First-principles data

F–Zn pair (neutral atoms, isolated), lowest electronic state found, the interaction energy over the bare nuclei's repulsion by scalar-relativistic r2SCAN (remark: not checked against measurements) => Coulomb screening function at an internuclear distance of 0.45 Å 0.0832, Coulomb screening function at an internuclear distance of 0.5 Å 0.0666, Coulomb screening function at an internuclear distance of 0.6 Å 0.0443, Coulomb screening function at an internuclear distance of 0.7 Å 0.0305, Coulomb screening function at an internuclear distance of 0.8 Å 0.0212, Coulomb screening function at an internuclear distance of 0.9 Å 0.0142
B–Mn pair (neutral atoms, isolated), lowest electronic state found, the interaction energy over the bare nuclei's repulsion by scalar-relativistic r2SCAN (remark: not checked against measurements) => Coulomb screening function at an internuclear distance of 0.8 Å 0.0226, Coulomb screening function at an internuclear distance of 0.9 Å 0.0146, Coulomb screening function at an internuclear distance of 1 Å 0.00905, Coulomb screening function at an internuclear distance of 1.1 Å 0.00539, Coulomb screening function at an internuclear distance of 1.2 Å 0.00290, Coulomb screening function at an internuclear distance of 1.3 Å 0.00120
an isolated pair of neutral Ne and Mg atoms, lowest electronic state found, the interaction energy over the bare nuclei's repulsion by scalar-relativistic r2SCAN (remark: not checked against measurements) => Coulomb screening function at an internuclear distance of 2.4 Å 0.000443, Coulomb screening function at an internuclear distance of 2.6 Å 0.000311, Coulomb screening function at an internuclear distance of 2.8 Å 0.000208, Coulomb screening function at an internuclear distance of 3 Å 0.000132, Coulomb screening function at an internuclear distance of 3.25 Å 6.84e-05
an isolated pair of neutral H and Re atoms, lowest electronic state found, the interaction energy over the bare nuclei's repulsion by scalar-relativistic r2SCAN (remark: not checked against measurements) => Coulomb screening function at an internuclear distance of 0.07 Å 0.530, Coulomb screening function at an internuclear distance of 0.1 Å 0.431, Coulomb screening function at an internuclear distance of 0.125 Å 0.369, Coulomb screening function at an internuclear distance of 0.15 Å 0.318, Coulomb screening function at an internuclear distance of 0.2 Å 0.236, Coulomb screening function at an internuclear distance of 0.25 Å 0.179
Li–Sb pair (neutral atoms, isolated), lowest electronic state found, the interaction energy over the bare nuclei's repulsion by scalar-relativistic r2SCAN (remark: not checked against measurements) => Coulomb screening function at an internuclear distance of 0.8 Å 0.0304, Coulomb screening function at an internuclear distance of 0.9 Å 0.0217, Coulomb screening function at an internuclear distance of 1 Å 0.0158, Coulomb screening function at an internuclear distance of 1.1 Å 0.0117, Coulomb screening function at an internuclear distance of 1.2 Å 0.00883, Coulomb screening function at an internuclear distance of 1.3 Å 0.00676
an isolated pair of neutral In and Re atoms, lowest electronic state found, the interaction energy over the bare nuclei's repulsion by scalar-relativistic r2SCAN (remark: not checked against measurements) => Coulomb screening function at an internuclear distance of 0.9 Å 0.00754, Coulomb screening function at an internuclear distance of 1 Å 0.00525
Ti–Cr pair (neutral atoms, isolated), lowest electronic state found, the interaction energy over the bare nuclei's repulsion by scalar-relativistic r2SCAN (remark: not checked against measurements) => Coulomb screening function at an internuclear distance of 0.5 Å 0.0657, Coulomb screening function at an internuclear distance of 0.6 Å 0.0417, Coulomb screening function at an internuclear distance of 0.7 Å 0.0260
Sr–Cd pair (neutral atoms, isolated), lowest electronic state found, the interaction energy over the bare nuclei's repulsion by scalar-relativistic r2SCAN (remark: not checked against measurements) => Coulomb screening function at an internuclear distance of 0.7 Å 0.0245, Coulomb screening function at an internuclear distance of 0.8 Å 0.0169, Coulomb screening function at an internuclear distance of 0.9 Å 0.0116, Coulomb screening function at an internuclear distance of 1 Å 0.00810, Coulomb screening function at an internuclear distance of 1.1 Å 0.00578, Coulomb screening function at an internuclear distance of 1.2 Å 0.00421
Pd–In pair (neutral atoms, isolated), lowest electronic state found, the interaction energy over the bare nuclei's repulsion by scalar-relativistic r2SCAN (remark: not checked against measurements) => Coulomb screening function at an internuclear distance of 0.8 Å 0.0153, Coulomb screening function at an internuclear distance of 0.9 Å 0.0107, Coulomb screening function at an internuclear distance of 1 Å 0.00768, Coulomb screening function at an internuclear distance of 1.1 Å 0.00549, Coulomb screening function at an internuclear distance of 1.2 Å 0.00392, Coulomb screening function at an internuclear distance of 1.3 Å 0.00275
Co–Sn pair (neutral atoms, isolated), lowest electronic state found, the interaction energy over the bare nuclei's repulsion by scalar-relativistic r2SCAN (remark: not checked against measurements; r2SCAN's free Co atom has a configuration that isn't the lowest in CCSD(T)) => Coulomb screening function at an internuclear distance of 1.6 Å 0.000738, Coulomb screening function at an internuclear distance of 1.8 Å 0.000164, Coulomb screening function at an internuclear distance of 2 Å -0.000121, Coulomb screening function at an internuclear distance of 2.2 Å -0.000253
an isolated pair of neutral Ca and Cd atoms, lowest electronic state found, the interaction energy over the bare nuclei's repulsion by scalar-relativistic r2SCAN (remark: not checked against measurements) => Coulomb screening function at an internuclear distance of 1.2 Å 0.00551, Coulomb screening function at an internuclear distance of 1.3 Å 0.00410, Coulomb screening function at an internuclear distance of 1.4 Å 0.00308, Coulomb screening function at an internuclear distance of 1.5 Å 0.00232, Coulomb screening function at an internuclear distance of 1.6 Å 0.00178, Coulomb screening function at an internuclear distance of 1.8 Å 0.00108
an isolated pair of neutral Cr and Xe atoms, lowest electronic state found, the interaction energy over the bare nuclei's repulsion by scalar-relativistic r2SCAN (remark: not checked against measurements) => Coulomb screening function at an internuclear distance of 0.3 Å 0.131, Coulomb screening function at an internuclear distance of 0.35 Å 0.104, Coulomb screening function at an internuclear distance of 0.4 Å 0.0833, Coulomb screening function at an internuclear distance of 0.45 Å 0.0679, Coulomb screening function at an internuclear distance of 0.5 Å 0.0548, Coulomb screening function at an internuclear distance of 0.6 Å 0.0357
an isolated pair of neutral As and Ru atoms, lowest electronic state found, the interaction energy over the bare nuclei's repulsion by scalar-relativistic r2SCAN (remark: not checked against measurements) => Coulomb screening function at an internuclear distance of 0.7 Å 0.0223, Coulomb screening function at an internuclear distance of 0.8 Å 0.0156, Coulomb screening function at an internuclear distance of 0.9 Å 0.0111, Coulomb screening function at an internuclear distance of 1 Å 0.00778, Coulomb screening function at an internuclear distance of 1.1 Å 0.00536, Coulomb screening function at an internuclear distance of 1.2 Å 0.00359
In–Sb pair (neutral atoms, isolated), lowest electronic state found, the interaction energy over the bare nuclei's repulsion by scalar-relativistic r2SCAN (remark: not checked against measurements) => Coulomb screening function at an internuclear distance of 0.8 Å 0.0157, Coulomb screening function at an internuclear distance of 0.9 Å 0.0113, Coulomb screening function at an internuclear distance of 1 Å 0.00801, Coulomb screening function at an internuclear distance of 1.1 Å 0.00559, Coulomb screening function at an internuclear distance of 1.2 Å 0.00388, Coulomb screening function at an internuclear distance of 1.3 Å 0.00271
an isolated pair of neutral Cr and Co atoms, lowest electronic state found, the interaction energy over the bare nuclei's repulsion by scalar-relativistic r2SCAN (remark: not checked against measurements; r2SCAN's free Co atom has a configuration that isn't the lowest in CCSD(T)) => Coulomb screening function at an internuclear distance of 1.4 Å 0.000759, Coulomb screening function at an internuclear distance of 1.5 Å 0.000426, Coulomb screening function at an internuclear distance of 1.6 Å 0.000227, Coulomb screening function at an internuclear distance of 1.8 Å -1.24e-05, Coulomb screening function at an internuclear distance of 2 Å -0.000197
As–Br pair (neutral atoms, isolated), lowest electronic state found, the interaction energy over the bare nuclei's repulsion by scalar-relativistic r2SCAN (remark: not checked against measurements) => Coulomb screening function at an internuclear distance of 1.2 Å 0.00416, Coulomb screening function at an internuclear distance of 1.3 Å 0.00291, Coulomb screening function at an internuclear distance of 1.4 Å 0.00196, Coulomb screening function at an internuclear distance of 1.5 Å 0.00125, Coulomb screening function at an internuclear distance of 1.6 Å 0.000733, Coulomb screening function at an internuclear distance of 1.8 Å 8.12e-05
an isolated pair of neutral Rb and Hf atoms, lowest electronic state found, the interaction energy over the bare nuclei's repulsion by scalar-relativistic r2SCAN (remark: not checked against measurements) => Coulomb screening function at an internuclear distance of 0.35 Å 0.0827, Coulomb screening function at an internuclear distance of 0.4 Å 0.0646, Coulomb screening function at an internuclear distance of 0.45 Å 0.0513, Coulomb screening function at an internuclear distance of 0.5 Å 0.0409, Coulomb screening function at an internuclear distance of 0.6 Å 0.0257, Coulomb screening function at an internuclear distance of 0.7 Å 0.0168
N–Ca pair (neutral atoms, isolated), lowest electronic state found, the interaction energy over the bare nuclei's repulsion by scalar-relativistic r2SCAN (remark: not checked against measurements) => Coulomb screening function at an internuclear distance of 0.9 Å 0.0174, Coulomb screening function at an internuclear distance of 1 Å 0.0111, Coulomb screening function at an internuclear distance of 1.1 Å 0.00699, Coulomb screening function at an internuclear distance of 1.2 Å 0.00434, Coulomb screening function at an internuclear distance of 1.3 Å 0.00249, Coulomb screening function at an internuclear distance of 1.4 Å 0.00109
Zr–Ag pair (neutral atoms, isolated), lowest electronic state found, the interaction energy over the bare nuclei's repulsion by scalar-relativistic r2SCAN (remark: not checked against measurements; r2SCAN's free Zr atom has a configuration that isn't the lowest in CCSD(T)) => Coulomb screening function at an internuclear distance of 1.1 Å 0.00516, Coulomb screening function at an internuclear distance of 1.2 Å 0.00361, Coulomb screening function at an internuclear distance of 1.3 Å 0.00253, Coulomb screening function at an internuclear distance of 1.4 Å 0.00176, Coulomb screening function at an internuclear distance of 1.5 Å 0.00122, Coulomb screening function at an internuclear distance of 1.6 Å 0.000836
He–Ir pair (neutral atoms, isolated), lowest electronic state found, the interaction energy over the bare nuclei's repulsion by scalar-relativistic r2SCAN (remark: not checked against measurements; lacks spin-orbit coupling, which matters here) => Coulomb screening function at an internuclear distance of 1.2 Å 0.00293, Coulomb screening function at an internuclear distance of 1.3 Å 0.00185, Coulomb screening function at an internuclear distance of 1.4 Å 0.00123, Coulomb screening function at an internuclear distance of 1.5 Å 0.000919, Coulomb screening function at an internuclear distance of 1.6 Å 0.000795, Coulomb screening function at an internuclear distance of 1.8 Å 0.000486
Ba–Pb pair (neutral atoms, isolated), lowest electronic state found, the interaction energy over the bare nuclei's repulsion by scalar-relativistic r2SCAN (remark: not checked against measurements; lacks spin-orbit coupling, which matters here) => Coulomb screening function at an internuclear distance of 1.2 Å 0.00308, Coulomb screening function at an internuclear distance of 1.3 Å 0.00227, Coulomb screening function at an internuclear distance of 1.4 Å 0.00169, Coulomb screening function at an internuclear distance of 1.5 Å 0.00127, Coulomb screening function at an internuclear distance of 1.6 Å 0.000943, Coulomb screening function at an internuclear distance of 1.8 Å 0.000509
Ar–V pair (neutral atoms, isolated), lowest electronic state found, the interaction energy over the bare nuclei's repulsion by scalar-relativistic r2SCAN (remark: not checked against measurements) => Coulomb screening function at an internuclear distance of 0.5 Å 0.0730, Coulomb screening function at an internuclear distance of 0.6 Å 0.0521, Coulomb screening function at an internuclear distance of 0.7 Å 0.0370
Ge–Ag pair (neutral atoms, isolated), lowest electronic state found, the interaction energy over the bare nuclei's repulsion by scalar-relativistic r2SCAN (remark: not checked against measurements) => Coulomb screening function at an internuclear distance of 0.3 Å 0.129, Coulomb screening function at an internuclear distance of 0.35 Å 0.101, Coulomb screening function at an internuclear distance of 0.4 Å 0.0805, Coulomb screening function at an internuclear distance of 0.45 Å 0.0651, Coulomb screening function at an internuclear distance of 0.5 Å 0.0515, Coulomb screening function at an internuclear distance of 0.6 Å 0.0330